Computed values

bare Ru(0001) slab, I atom (bonded to Ti, and to 3 Ru of the surface; one of 2 alike) of intact adsorbed TiI4, coverage 0.99 per nm² by r2SCAN+rVV10 (remark: partly dissociated, with a bond stretched by over 18%; at best metastable, as a reacted form is lower) → r(I-Ti) 3.12 angstrom, smallest r(I–Ru) to a substrate atom 2.76 angstrom, d_max(I–Ru_surf) 2.89 angstrom, height relative to the topmost heavy atom of the surface before adsorption 2.3 angstrom